Fe2IrSi (F-43m) | r²SCAN, harmonic | lowest Γ-point optical phonon frequency (r2SCAN, negative if imaginary): 211 cm-1 | r2SCAN maximum zone-center phonon frequency without the nonanalytic correction: 300 cm-1 | minimum r2SCAN phonon frequency at cell-doubling zone-boundary points (negative if imaginary): 96 cm-1 | frequency of the most unstable phonon mode from r2SCAN (negative, or 0 if all modes are stable): 0 cm-1 | maximum phonon frequency (r2SCAN): 333 cm-1 | mean phonon wavenumber at the r²SCAN level: 219 cm-1
Cu2Cd3P10 (R3m, #160) | r²SCAN, harmonic | lowest Γ-point optical phonon frequency (r2SCAN, negative if imaginary): 60 cm-1 | r2SCAN maximum zone-center phonon frequency without the nonanalytic correction: 474 cm-1 | minimum r2SCAN phonon frequency at cell-doubling zone-boundary points (negative if imaginary): 45 cm-1 | frequency of the most unstable phonon mode from r2SCAN (negative, or 0 if all modes are stable): 0 cm-1 | maximum phonon frequency (r2SCAN): 480 cm-1 | mean phonon wavenumber at the r²SCAN level: 251 cm-1